Relaxed structures from a DFT study of SiHMe3 adsorbed on hydroxylated wurtzite ZnO(0001), with 5.6 bridging OH per nm²

They can include metastable forms and reference structures, such as a clean host or a free molecule. Learned potentials proposed many of the starting structures, and made any amorphous part.

A slab (C3H22O54SiZn48), relaxed in r2SCAN+rVV10 with the first 54 atoms held:
128
Lattice="11.174 0 0 -5.587 9.677 0 0 0 33" pbc="T T F"
H 0.863 1.576 5
H 6.45 1.576 5
H 0.863 4.802 5
H 6.45 4.801 5
H 0.863 8.027 5
H 6.45 8.027 5
O 0.86 1.577 5.964
O 6.447 1.577 5.964
O 3.672 3.197 5.997
O 9.259 3.197 5.997
O 0.86 4.803 5.964
O 6.447 4.803 5.964
O -1.915 6.423 5.997
O 3.672 6.423 5.997
O 0.86 8.028 5.964
O 6.447 8.029 5.964
O -1.915 9.648 5.997
O 3.672 9.649 5.997
Zn 4.475 1.585 6.592
Zn 10.062 1.585 6.592
Zn 1.898 3.19 6.626
Zn 7.486 3.19 6.626
Zn -1.112 4.81 6.592
Zn 4.475 4.81 6.592
Zn -3.688 6.416 6.626
Zn 1.899 6.416 6.626
Zn -1.112 8.036 6.592
Zn 4.475 8.036 6.592
Zn -3.688 9.642 6.626
Zn 1.898 9.642 6.626
O 4.606 1.587 8.586
O 10.193 1.587 8.586
O 1.752 3.179 8.559
O 7.339 3.179 8.559
O -0.981 4.812 8.586
O 4.606 4.812 8.586
O 1.752 6.405 8.559
O 7.339 6.405 8.559
O -0.981 8.038 8.586
O 4.606 8.038 8.586
O -3.836 9.63 8.559
O 1.752 9.63 8.559
Zn 3.638 3.2 9.166
Zn 9.225 3.2 9.166
Zn -1.949 6.425 9.166
Zn 3.638 6.425 9.166
Zn -1.949 9.651 9.166
Zn 3.638 9.651 9.166
Zn 0.864 1.565 9.272
Zn 6.451 1.565 9.272
Zn 0.864 4.791 9.272
Zn 6.451 4.79 9.272
Zn 0.864 8.016 9.272
Zn 6.451 8.016 9.272
O 3.581 3.193 11.126
O 9.168 3.194 11.127
O -2.005 6.419 11.13
O 3.584 6.419 11.125
O -2.006 9.644 11.127
O 3.581 9.645 11.126
O 0.887 1.575 11.23
O 6.473 1.574 11.23
O 0.884 4.8 11.23
O 6.476 4.799 11.23
O 0.884 8.026 11.23
O 6.476 8.027 11.23
Zn 4.556 1.581 11.676
Zn 10.143 1.58 11.676
Zn -1.032 4.805 11.681
Zn 4.557 4.805 11.674
Zn -1.032 8.033 11.681
Zn 4.557 8.033 11.673
Zn 1.78 3.188 11.957
Zn 7.368 3.185 11.958
Zn 1.782 6.413 11.951
Zn 7.365 6.413 11.958
Zn -3.807 9.641 11.959
Zn 1.78 9.639 11.956
O 4.531 1.581 13.601
O 10.118 1.579 13.601
O -1.057 4.803 13.611
O 4.536 4.804 13.599
O -1.057 8.034 13.61
O 4.536 8.033 13.598
O 1.796 3.192 13.964
O 7.383 3.185 13.966
O 1.804 6.415 13.954
O 7.379 6.415 13.971
O -3.792 9.645 13.967
O 1.796 9.638 13.964
Zn 3.712 3.194 14.309
Zn 9.298 3.186 14.315
Zn -1.875 6.418 14.298
Zn 3.717 6.418 14.306
Zn 3.712 9.642 14.308
Zn -1.876 9.65 14.315
Zn 0.672 1.579 14.569
Zn 6.259 1.576 14.569
Zn 0.682 4.804 14.561
Zn 6.262 4.798 14.558
Zn 0.683 8.027 14.56
Zn 6.262 8.033 14.558
O -0.307 3.185 15.699
O 5.266 3.195 15.698
O -0.282 6.419 15.691
O 5.257 6.42 15.704
O 5.265 9.645 15.698
O -0.307 9.653 15.699
H 5.136 3.197 16.65
H -0.371 6.421 16.647
H 5.133 9.652 16.65
H 5.146 0.006 16.65
H -0.441 3.163 16.651
H -2.247 4.864 16.703
H 5.093 6.425 16.651
H -2.249 7.999 16.705
H 7.172 4.855 16.943
H -4.003 8.012 16.952
C 8.136 4.889 17.459
C -3.038 7.973 17.465
H 8.219 3.979 18.06
H -2.95 8.88 18.069
Si -2.908 6.429 18.512
H -0.426 6.457 18.819
C -1.3 6.428 19.476
H 7.141 6.427 19.495
H -1.212 5.532 20.094
H -1.237 7.295 20.137

A slab (C3H22O54SiZn48), relaxed in r2SCAN+rVV10 with the first 54 atoms held:
128
Lattice="11.174 0 0 -5.587 9.677 0 0 0 33" pbc="T T F"
H 0.863 1.576 5
H 6.45 1.576 5
H 0.863 4.802 5
H 6.45 4.801 5
H 0.863 8.027 5
H 6.45 8.027 5
O 0.86 1.577 5.964
O 6.447 1.577 5.964
O 3.672 3.197 5.997
O 9.259 3.197 5.997
O 0.86 4.803 5.964
O 6.447 4.803 5.964
O -1.915 6.423 5.997
O 3.672 6.423 5.997
O 0.86 8.028 5.964
O 6.447 8.029 5.964
O -1.915 9.648 5.997
O 3.672 9.649 5.997
Zn 4.475 1.585 6.592
Zn 10.062 1.585 6.592
Zn 1.898 3.19 6.626
Zn 7.486 3.19 6.626
Zn -1.112 4.81 6.592
Zn 4.475 4.81 6.592
Zn -3.688 6.416 6.626
Zn 1.899 6.416 6.626
Zn -1.112 8.036 6.592
Zn 4.475 8.036 6.592
Zn -3.688 9.642 6.626
Zn 1.898 9.642 6.626
O 4.606 1.587 8.586
O 10.193 1.587 8.586
O 1.752 3.179 8.559
O 7.339 3.179 8.559
O -0.981 4.812 8.586
O 4.606 4.812 8.586
O 1.752 6.405 8.559
O 7.339 6.405 8.559
O -0.981 8.038 8.586
O 4.606 8.038 8.586
O -3.836 9.63 8.559
O 1.752 9.63 8.559
Zn 3.638 3.2 9.166
Zn 9.225 3.2 9.166
Zn -1.949 6.425 9.166
Zn 3.638 6.425 9.166
Zn -1.949 9.651 9.166
Zn 3.638 9.651 9.166
Zn 0.864 1.565 9.272
Zn 6.451 1.565 9.272
Zn 0.864 4.791 9.272
Zn 6.451 4.79 9.272
Zn 0.864 8.016 9.272
Zn 6.451 8.016 9.272
O 3.58 3.193 11.127
O 9.166 3.194 11.126
O -2.004 6.419 11.125
O 3.58 6.419 11.13
O -2.007 9.644 11.126
O 3.58 9.645 11.127
O 0.886 1.574 11.229
O 6.473 1.576 11.229
O 0.888 4.8 11.23
O 6.471 4.8 11.23
O 0.888 8.027 11.23
O 6.47 8.027 11.23
Zn 4.556 1.58 11.674
Zn 10.142 1.582 11.674
Zn -1.03 4.806 11.674
Zn 4.554 4.805 11.679
Zn -1.03 8.033 11.674
Zn 4.554 8.033 11.678
Zn 1.779 3.186 11.958
Zn 7.366 3.188 11.958
Zn 1.776 6.414 11.961
Zn 7.368 6.414 11.951
Zn -3.808 9.639 11.957
Zn 1.779 9.641 11.958
O 4.532 1.579 13.599
O 10.119 1.583 13.6
O -1.05 4.804 13.6
O 4.528 4.804 13.608
O -1.05 8.034 13.599
O 4.528 8.034 13.608
O 1.795 3.185 13.966
O 7.382 3.193 13.965
O 1.79 6.415 13.974
O 7.389 6.416 13.953
O -3.792 9.638 13.964
O 1.795 9.645 13.967
Zn 3.712 3.186 14.309
Zn 9.297 3.195 14.308
Zn -1.872 6.42 14.302
Zn 3.713 6.419 14.295
Zn -1.877 9.643 14.307
Zn 3.712 9.653 14.309
Zn 0.672 1.576 14.569
Zn 6.259 1.58 14.569
Zn 0.675 4.797 14.562
Zn 6.265 4.808 14.565
Zn 0.674 8.034 14.562
Zn 6.266 8.025 14.565
O -0.322 3.193 15.698
O 5.277 3.189 15.698
O -0.338 6.422 15.707
O 5.303 6.42 15.692
O -0.324 9.649 15.699
O 5.279 9.652 15.696
H 3.17 4.828 16.52
H 3.182 8.024 16.51
H -0.454 3.181 16.649
H 5.143 3.192 16.649
H -0.52 6.431 16.65
H -0.459 9.672 16.65
H 5.145 9.656 16.648
H 5.229 6.423 16.651
H 1.485 4.893 17.064
H 1.5 7.992 17.067
C 2.525 4.891 17.402
C 2.543 7.976 17.398
H 2.683 3.983 17.99
H 2.72 8.884 17.98
Si 2.898 6.433 18.389
H 4.352 6.425 18.747
H 0.827 6.446 19.747
C 1.897 6.441 19.971
H 2.104 5.559 20.581
H 2.112 7.324 20.576

A slab (C3H22O54SiZn48), relaxed in r2SCAN+rVV10 with the first 54 atoms held:
128
Lattice="11.174 0 0 -5.587 9.677 0 0 0 33" pbc="T T F"
H 0.863 1.576 5
H 6.45 1.576 5
H 0.863 4.802 5
H 6.45 4.801 5
H 0.863 8.027 5
H 6.45 8.027 5
O 0.86 1.577 5.964
O 6.447 1.577 5.964
O 3.672 3.197 5.997
O 9.259 3.197 5.997
O 0.86 4.803 5.964
O 6.447 4.803 5.964
O -1.915 6.423 5.997
O 3.672 6.423 5.997
O 0.86 8.028 5.964
O 6.447 8.029 5.964
O -1.915 9.648 5.997
O 3.672 9.649 5.997
Zn 4.475 1.585 6.592
Zn 10.062 1.585 6.592
Zn 1.898 3.19 6.626
Zn 7.486 3.19 6.626
Zn -1.112 4.81 6.592
Zn 4.475 4.81 6.592
Zn -3.688 6.416 6.626
Zn 1.899 6.416 6.626
Zn -1.112 8.036 6.592
Zn 4.475 8.036 6.592
Zn -3.688 9.642 6.626
Zn 1.898 9.642 6.626
O 4.606 1.587 8.586
O 10.193 1.587 8.586
O 1.752 3.179 8.559
O 7.339 3.179 8.559
O -0.981 4.812 8.586
O 4.606 4.812 8.586
O 1.752 6.405 8.559
O 7.339 6.405 8.559
O -0.981 8.038 8.586
O 4.606 8.038 8.586
O -3.836 9.63 8.559
O 1.752 9.63 8.559
Zn 3.638 3.2 9.166
Zn 9.225 3.2 9.166
Zn -1.949 6.425 9.166
Zn 3.638 6.425 9.166
Zn -1.949 9.651 9.166
Zn 3.638 9.651 9.166
Zn 0.864 1.565 9.272
Zn 6.451 1.565 9.272
Zn 0.864 4.791 9.272
Zn 6.451 4.79 9.272
Zn 0.864 8.016 9.272
Zn 6.451 8.016 9.272
O 3.588 3.177 11.128
O 9.173 3.21 11.133
O -1.969 6.432 11.119
O 3.621 6.398 11.136
O -2.022 9.636 11.111
O 3.57 9.629 11.148
O 0.852 1.604 11.215
O 6.484 1.577 11.249
O 0.889 4.782 11.225
O 6.471 4.816 11.237
O 0.901 8.021 11.246
O 6.445 8.029 11.205
Zn 4.547 1.557 11.674
Zn 10.124 1.579 11.695
Zn -1.019 4.818 11.703
Zn 4.556 4.773 11.718
Zn 4.557 8.027 11.741
Zn -1.028 8.053 11.696
Zn 7.377 3.21 11.933
Zn 1.811 6.38 11.909
Zn 7.395 6.456 11.901
Zn -3.846 9.652 11.902
Zn 1.79 3.175 11.972
Zn 1.776 9.637 11.979
O 4.545 1.472 13.588
O 10.019 1.589 13.619
O -1.039 4.855 13.632
O -1.014 8.108 13.623
O 4.57 4.682 13.664
O 4.533 8.002 13.672
O 1.664 0.011 13.845
O 1.869 6.326 13.909
O -3.717 6.5 13.873
O 1.819 3.158 13.966
O 7.372 3.271 13.985
O 1.725 9.632 14.078
Zn -1.866 3.243 14.328
Zn 3.774 6.344 14.334
Zn -2.037 9.627 14.314
Zn 3.727 3.067 14.388
Zn 6.371 4.953 14.389
Zn -1.83 6.494 14.357
Zn 0.757 7.898 14.415
Zn 3.695 9.62 14.366
Zn 6.287 1.657 14.452
Zn 0.622 1.578 14.557
Zn 0.71 4.766 14.576
Zn 6.318 8.072 14.685
O 10.814 0.002 15.714
O -0.297 3.22 15.685
O 5.37 6.284 15.668
O -0.201 6.518 15.665
O 5.053 2.522 15.872
H -3.388 8.098 16.084
O -1.734 9.615 16.239
H 4.227 0.796 16.505
H 5.354 3.144 16.542
H -0.377 3.209 16.642
H 5.381 6.331 16.629
H -0.338 6.717 16.596
H 10.744 0.049 16.671
H 1.618 1.383 17.146
Si -2.977 8.778 17.446
H 5.777 8.036 17.924
C 2.052 0.836 17.991
H 6.908 6.687 18.135
H -0.581 8.367 18.206
H 2.905 1.432 18.33
H -1.584 6.899 18.312
C -4.407 7.762 18.309
C -1.575 7.987 18.446
H 1.312 0.815 18.795
H -4.427 7.918 19.393
H -1.757 8.148 19.513

A slab (C3H22O54SiZn48), relaxed in r2SCAN+rVV10 with the first 54 atoms held:
128
Lattice="11.174 0 0 -5.587 9.677 0 0 0 33" pbc="T T F"
H 0.863 1.576 5
H 6.45 1.576 5
H 0.863 4.802 5
H 6.45 4.801 5
H 0.863 8.027 5
H 6.45 8.027 5
O 0.86 1.577 5.964
O 6.447 1.577 5.964
O 3.672 3.197 5.997
O 9.259 3.197 5.997
O 0.86 4.803 5.964
O 6.447 4.803 5.964
O -1.915 6.423 5.997
O 3.672 6.423 5.997
O 0.86 8.028 5.964
O 6.447 8.029 5.964
O -1.915 9.648 5.997
O 3.672 9.649 5.997
Zn 4.475 1.585 6.592
Zn 10.062 1.585 6.592
Zn 1.898 3.19 6.626
Zn 7.486 3.19 6.626
Zn -1.112 4.81 6.592
Zn 4.475 4.81 6.592
Zn -3.688 6.416 6.626
Zn 1.899 6.416 6.626
Zn -1.112 8.036 6.592
Zn 4.475 8.036 6.592
Zn -3.688 9.642 6.626
Zn 1.898 9.642 6.626
O 4.606 1.587 8.586
O 10.193 1.587 8.586
O 1.752 3.179 8.559
O 7.339 3.179 8.559
O -0.981 4.812 8.586
O 4.606 4.812 8.586
O 1.752 6.405 8.559
O 7.339 6.405 8.559
O -0.981 8.038 8.586
O 4.606 8.038 8.586
O -3.836 9.63 8.559
O 1.752 9.63 8.559
Zn 3.638 3.2 9.166
Zn 9.225 3.2 9.166
Zn -1.949 6.425 9.166
Zn 3.638 6.425 9.166
Zn -1.949 9.651 9.166
Zn 3.638 9.651 9.166
Zn 0.864 1.565 9.272
Zn 6.451 1.565 9.272
Zn 0.864 4.791 9.272
Zn 6.451 4.79 9.272
Zn 0.864 8.016 9.272
Zn 6.451 8.016 9.272
O 3.647 3.168 11.147
O 9.191 3.201 11.127
O -1.99 6.435 11.147
O 3.603 6.424 11.105
O 3.566 9.662 11.117
O 3.578 0.014 11.153
O 0.892 1.59 11.233
O 6.428 1.571 11.233
O 0.882 4.781 11.218
O 6.495 4.789 11.228
O 0.833 7.977 11.223
O 6.493 8.013 11.228
Zn 4.566 8.045 11.628
Zn 10.152 1.585 11.676
Zn -1.025 4.817 11.708
Zn 4.571 4.812 11.677
Zn -1.077 8.075 11.745
Zn 4.553 1.565 11.887
Zn 1.839 3.203 11.916
Zn 7.383 3.156 11.917
Zn 1.806 6.383 11.898
Zn 7.38 6.395 11.948
Zn 1.729 9.611 11.858
Zn -3.813 9.642 11.965
O 4.539 8.122 13.537
O 10.131 1.562 13.615
O -1.048 4.831 13.643
O 4.587 4.921 13.588
O -1.142 8.156 13.688
O 1.667 9.512 13.834
O 4.583 1.564 13.859
O 7.436 3.121 13.912
O 1.916 3.257 13.907
O 1.86 6.353 13.878
O 7.38 6.362 13.998
O -3.961 9.658 13.961
Zn 3.585 9.659 14.162
Zn -1.837 3.187 14.344
Zn 3.757 6.507 14.343
Zn 0.769 1.71 14.384
Zn 3.824 3.297 14.429
Zn 6.354 4.703 14.446
Zn -1.858 6.463 14.355
Zn 0.696 7.883 14.351
Zn 6.272 7.971 14.458
Zn 6.415 1.498 14.609
Zn 0.729 4.8 14.559
Zn 3.574 0.001 14.666
O -0.192 3.133 15.632
O -0.207 6.472 15.636
O 5.166 3.885 15.846
O 4.961 7.153 15.856
O 9.351 0.066 16.179
H -2.124 9.595 16.222
H 8.437 0.421 16.425
O 7.004 1.234 16.435
H 5.523 3.242 16.468
H 5.236 6.465 16.473
H 3.923 8.836 16.495
H -0.276 3.013 16.582
H -0.241 6.652 16.581
H -0.427 8.559 17.512
H 4.146 1.755 17.741
H 1.29 8.135 17.726
Si 6.48 0.91 17.946
C 0.473 8.762 18.099
C 4.968 1.895 18.446
H 5.166 2.965 18.546
H 8.764 0.72 18.936
C 7.867 1.31 19.141
H 8.145 2.365 19.069
H 0.277 8.472 19.135
H 4.62 1.544 19.423
H 7.572 1.116 20.175

A slab (H12O54Zn48), relaxed in r2SCAN+rVV10 with the first 54 atoms held:
114
Lattice="11.174 0 0 -5.587 9.677 0 0 0 29" pbc="T T F"
H 0.863 1.576 5
H 6.45 1.576 5
H 0.863 4.802 5
H 6.45 4.801 5
H 0.863 8.027 5
H 6.45 8.027 5
O 0.86 1.577 5.964
O 6.447 1.577 5.964
O 3.672 3.197 5.997
O 9.259 3.197 5.997
O 0.86 4.803 5.964
O 6.447 4.803 5.964
O -1.915 6.423 5.997
O 3.672 6.423 5.997
O 0.86 8.028 5.964
O 6.447 8.029 5.964
O -1.915 9.648 5.997
O 3.672 9.649 5.997
Zn 4.475 1.585 6.592
Zn 10.062 1.585 6.592
Zn 1.898 3.19 6.626
Zn 7.486 3.19 6.626
Zn -1.112 4.81 6.592
Zn 4.475 4.81 6.592
Zn -3.688 6.416 6.626
Zn 1.899 6.416 6.626
Zn -1.112 8.036 6.592
Zn 4.475 8.036 6.592
Zn -3.688 9.642 6.626
Zn 1.898 9.642 6.626
O 4.606 1.587 8.586
O 10.193 1.587 8.586
O 1.752 3.179 8.559
O 7.339 3.179 8.559
O -0.981 4.812 8.586
O 4.606 4.812 8.586
O 1.752 6.405 8.559
O 7.339 6.405 8.559
O -0.981 8.038 8.586
O 4.606 8.038 8.586
O -3.836 9.63 8.559
O 1.752 9.63 8.559
Zn 3.638 3.2 9.166
Zn 9.225 3.2 9.166
Zn -1.949 6.425 9.166
Zn 3.638 6.425 9.166
Zn -1.949 9.651 9.166
Zn 3.638 9.651 9.166
Zn 0.864 1.565 9.272
Zn 6.451 1.565 9.272
Zn 0.864 4.791 9.272
Zn 6.451 4.79 9.272
Zn 0.864 8.016 9.272
Zn 6.451 8.016 9.272
O 3.601 3.187 11.13
O 9.183 3.216 11.123
O -2.012 6.443 11.146
O 3.584 6.427 11.1
O 3.584 9.659 11.119
O 3.589 0.007 11.169
O 0.874 1.589 11.221
O 6.476 1.558 11.24
O 0.883 4.763 11.226
O 6.49 4.806 11.226
O 0.871 7.996 11.236
O 6.471 7.996 11.218
Zn 10.136 1.596 11.689
Zn -1.028 4.828 11.695
Zn 4.562 4.82 11.658
Zn -1.039 8.044 11.696
Zn 4.551 8.033 11.67
Zn 4.583 1.625 11.76
Zn 7.38 3.186 11.926
Zn 1.8 6.367 11.913
Zn -3.869 9.631 11.9
Zn 1.79 9.607 11.933
Zn 1.81 3.171 11.981
Zn 7.36 6.409 12.006
O 10.092 1.624 13.611
O -1.049 4.892 13.625
O 4.548 4.881 13.553
O 4.51 8.067 13.569
O 4.615 1.639 13.739
O -1.058 8.142 13.664
O 7.411 3.179 13.922
O 1.816 6.31 13.9
O 1.793 9.515 13.943
O -3.877 9.626 13.903
Zn 3.589 0.084 14.025
O 1.863 3.141 13.973
O 7.368 6.409 14.039
Zn -1.858 3.257 14.316
Zn 3.724 9.661 14.318
Zn -1.877 6.489 14.375
Zn 3.718 6.452 14.362
Zn 0.754 7.897 14.425
Zn 3.777 3.308 14.456
Zn 0.713 4.754 14.544
Zn 6.278 4.755 14.502
Zn 6.453 1.531 14.552
Zn 0.661 1.593 14.586
Zn 6.18 8.019 14.644
O 10.863 0.058 15.68
O -0.282 3.279 15.674
O -0.266 6.588 15.687
O 4.974 6.806 15.848
O 5.095 3.834 15.87
H 5.442 3.036 16.323
O 5.987 1.267 16.37
H 5.141 6.032 16.401
H -0.379 3.317 16.629
H -0.344 6.745 16.632
H 5.145 9.593 16.621
H 6.697 0.989 16.954
